Computed values

- monoclinic Nb$_2$PtTe$_6$ in C2/m, #12: BEEF-vdW near-Fermi-level density of states (DOS, window half-width ≈ 0.4 eV) 0.341 states/eV per atom
- trigonal HfNW in P3m1, #156: r2SCAN near-Fermi-level density of states (DOS, window half-width ≈ 0.4 eV) 0.357 states/eV per atom
- tetragonal SeTa$_2$ in P4/nmm, #129: vdW-DF-cx near-Fermi-level density of states (DOS, window half-width ≈ 0.4 eV) 0.600 states/eV per atom
- rock-salt indium arsenide in Fm-3m, #225, Mn at the In position, 1 in 16: rMS-RPBEl near-Fermi-level density of states (DOS, window half-width ≈ 0.4 eV) 0.506 states/eV per atom, spin polarisation in the vicinity of the Fermi level 4.23 %, largest on-site spin moment 3.616 μB